Calculated properties

Cu2Ca3O4Br2 in I4/mmm, tetragonal by rev-vdW-DF2 => atomic volume 15.9 Å³ per atom